First-principles data

Calculations on Na2GeO3 in Cmc2_1, orthorhombic (+3% (001) biaxial strain) with GLLB-SC yield an electron band mass of 0.55 m0.

Calculations on a 2D form of CdI2 (biaxial strain ε∥ = +1%) with DFT (LDA) yield an electron band mass of 0.43 m0.

With DFT (PBEsol), we obtain for ZrSnGe4Si2O16 in Cm, monoclinic (uniaxial [001] strain of -2.4%) an electron band mass of 0.32 m0.

With DFT (PBEsol), we obtain for Ga4NPAs2 in I-4 (+2% biaxial strain in the (001) plane) (remark: doubtful: the gap is so narrow that the bands may be inverted) an electron band mass of 0.04 m0.